TaNbS2Se2 (space group No. 156); r2SCAN+D3(BJ); mass per unit volume 6.578 g/cm³; mean NN distance 2.509 Å; a-axis lattice constant 3.391 Å; c 12.57 Å; avg. NN distance at the Nb site (6 neighbors) 2.533 Å
PtAu2Cu (space group No. 65); DFT (r2SCAN); mass per unit volume 17.37 g/cm³; mean NN distance 2.777 Å; a-axis lattice constant 5.613 Å; b-axis length 7.581 Å; c 2.932 Å; avg. NN distance at the Au site (12 neighbors) 2.808 Å